DFT results

Formula, Space group, Case, Method, Remark, γ_surf [J/m^2]
monoclinic Ce4H(NH2)3N4(010) slab, Cm, -, r2SCAN+rVV10, perhaps lowered by a distortion, 1.0
orthorhombic perovskite barium zirconium trisulfide(010) slab, -, -, r2SCAN+rVV10, may be polar, 0.8
Na3TaCl2F6, P21, (10-2) surface, r2SCAN+rVV10, perhaps lowered by a distortion, 0.3
orthorhombic niobium oxide trifluoride(100) slab, Cmcm, -, r2SCAN+rVV10, -, 0.2